Simulation summary

Crystal & Space group & Case & Functional & Remark & Result \\
\hline
MgZn₃Se₄ & P4̄3m, cubic & C replacing Zn (C_Zn), ordered phase of the alloy & HSE06 & - & FWHM at room temperature of the luminescence from electron capture by a centre of charge +2 0.48 eV \\
GaN(101̄0) with Ga–F and N–H capping, one per top atom, after 6.1 N per nm² have each given way to 3 F & - & 0.99 nm² slab cell & r2SCAN+rVV10 & - & n_bb,broken per simulation cell 0 \\
MgO & - & Cu replacing Mg (Cu_Mg), charge state q = 0, spin S = 1/2, defect density 1×10²⁰ cm⁻³ & HSE06 (partly with r2SCAN force constants) + T-matrix and Boltzmann transport & the same calculation in r2SCAN missed its lab check; leaves out scattering by the defect's spin or reorientation; from a small supercell, whose images affect the defect strongly & lattice thermal conductivity κ_L at room temperature for a boundary mean free path of 20 nm 17.4 W/(m·K); lattice thermal conductivity κ_L at room temperature for a boundary mean free path of 100 nm 26.5 W/(m·K); lattice thermal conductivity κ_L at room temperature for a boundary mean free path of 1000 nm 34.1 W/(m·K) \\
AlN & - & S–vacancy complex (S_N–V_N), most stable geometry for each charge state & DD-r2SCAN & not checked against measurements & charge-state -1 relaxation volume, Fermi level pinned to the valence band edge 14.4 Å^3; ΔV_rel (q = -1, E_F = E_C) 7.4 Å^3; formation energy shift per percent of tensile biaxial (001) strain, q = -1, at E_F = E_V -350 meV/%; strain derivative of the defect formation energy for uniaxial stress along [100] (tensile strain positive), charge state -1, E_F at the VBM, minimum over defect orientations -181 meV/%; formation energy change per unit tensile strain under [100] uniaxial stress, highest value over orientations, q = -1, E_F at the valence band maximum -71 meV/% \\
V_O + N near the interface of amorphous HfO₂ on single-layer WS₂ & - & depth in a-HfO₂ = 1.1 Å, relative to interface 1 & TASK & one site in one model; a metastable level in HSE06; the defect moves or rebonds away from this site; the same calculation in HSE06 missed its lab check & +3/+2 transition energy above the valence-band top of single-layer WS₂ 0.07 eV \\
adsorbed rhenium cluster of 3 atoms on single-layer WS₂ & - & energetically preferred 3D or upright adsorption geometry & r2SCAN+rVV10 & - & minimum intra-cluster Re-Re bond length 2.30 Å; shortest distance to a surface S atom 2.20 Å; total Bader charge of the cluster 1.00 e; net spin magnetization of the cluster by Hirshfeld partitioning 1.0 μB; adhesion energy relative to the free cluster frozen in its supported geometry (positive = bound) 4.43 eV \\
cyclo[CCH₂CH₂CHCCH₂CHCH]* + * → cyclo[CCH₂CHCHCCH₂CHCH]* + H* over Rh(100) & - & - & optB88-vdW//rev-vdW-DF2 & not checked against measurements & reaction energy at infinite separation of the adsorbed species -0.15 eV \\
α-cristobalite SiO2(101) with 4.9 F per nm² & - & one impact of a neutral 50 eV Ar atom, incident along the normal, aimed at a point 0.1 Å from the highest Si atom, on a line that passes 0.72 Å from F 1.3 Å above the top and 0.10 Å from Si 0.1 Å below the top, slab at 0 K & r2SCAN molecular dynamics & one trajectory, not a mean & maximum depth d_max of Ar below the topmost host atom (negative above it) -0.92 Å; distance of closest approach between the projectile and any F atom 1.44 Å; distance of closest approach between the projectile and any O atom 1.74 Å; distance of closest approach between the projectile and any Si atom 1.74 Å; energy of the most energetic Si recoil in the target 3.51 eV; energy of the most energetic O recoil in the target 4.02 eV \\
0.25 ML O(fcc)/Ir(111)-(2×2) & - & O atom (bonded to C; one of 2 alike) of intact adsorbed CoCp(CO)2, adsorbate coverage of 0.98 per nm² & r2SCAN ΔSCF on r2SCAN+rVV10 geometries & its lab check passed, but had no case like this; at best metastable, as a reacted form is lower; a bond of the surface opens & O 1s core-level binding energy relative to E_F (calibrated against one experimental peak) 531.14 eV \\
MoN & Pnma, orthorhombic & Bi replacing Mo (Bi_Mo), chemical-potential range limited by precipitation of the pure elements or by vacancies forming spontaneously, without other compounds as competing phases & optB86b-vdW on r2SCAN geometries & not checked against measurements; the perfect host can distort, which makes this less sure & Bi impurity formation energy in the Mo-rich limit, referenced to bulk Bi 5.90 eV; Bi impurity formation energy in the N-rich limit, referenced to bulk Bi 4.83 eV \\
hexagonal La₂O₃(0001) hydroxylated to 10.0 OH groups per nm² & - & band of the O-H stretch of OH bonded to three La (the lower in wavenumber of 2 such; one mode per cell) at the reacting site before the step O-H* + MoO2Cl2 → O-MoO2Cl* + HCl, 1.2 nm² per periodic cell & r2SCAN+rVV10 & one of several forms of this termination & ⟨d⟩ of the stretching bonds 0.964 Å; Cartesian force constant of the bonded pair projected onto the bond axis 48.8 eV/Å² \\
B3-type Al₀.₆₇Sc₀.₃₃N with cation-site occupancies of 4.17% Ca and 4.17% Hf & - & 0 GPa, Al₂₈Sc₁₆Hf₂Ca₂N₄₈ quasirandom supercell, single configuration & PBEsol & not checked against measurements & ΔE vs. wurtzite (B4) 120.6 meV per formula unit \\
amorphous In-Ga-Zn oxide (In:Ga:Zn = 1:3:6) & - & Ga atom (bonded to 5 O; 2.38 Å from the defect) at interstitial H (charge +1; as a hydroxyl; nearest metals Ga at 2.4 Å, Zn at 2.6 Å, Zn at 2.6 Å, Ga at 2.8 Å and Zn at 3.1 Å) & r²SCAN & such values missed their lab check; a learned potential made the glass & ⁷¹Ga QCC (C_Q) 8.4 MHz; asymmetry parameter of the nuclear quadrupole interaction 0.59 \\
aqueous cleavage of the Si-H bond of Si-H at a corner of a ten-atom cage cut from silicon and capped with H, as on a (111) face (a cluster model of silicon) by acid hydrolysis with H3O⁺ & - & adduct-free direct pathway, 1 M etchant, 3 added explicit waters & ωB97M-V/C-PCM//B3LYP-D4 & this method missed its lab check; the change with temperature is unreliable; probably too high, as the hydronium must stay beside the bond & log10 of the Eyring rate constant per bond (s⁻¹) at 80 °C and 1 M etchant -17.9; log10 of the Eyring rate constant per bond (s⁻¹) at 160 °C and 1 M etchant -14.1 \\
in-plane migration of the substitutional Sn plus Ni-site vacancy pair along the Σ3 (111)[11̄0] symmetric tilt boundary of NiAl with the CsCl structure & - & - & r²SCAN & not checked against measurements; a path might leave an antisite behind; a lower path may exist & migration energy along [11̄0] 2.82 eV; migration energy along [112̄] 2.82 eV \\
slab of Si(100)-(2×1) with one NH₂ and one H bonded to every dimer, NH₂ lining one side of the row and H the other & - & etch step (*Si)2(*SiH)Si(NH2) + HCl(g) → (*Si)2SiCl(NH2) + *SiH2 (HCl breaking the Si-Si dimer bond), A_cell = 1.18 nm² & r2SCAN+rVV10 & - & ΔZPE (separated reactants → TS) -0.03 eV; ZPE correction to ΔE_rxn (product relative to separated reactants) 0.08 eV \\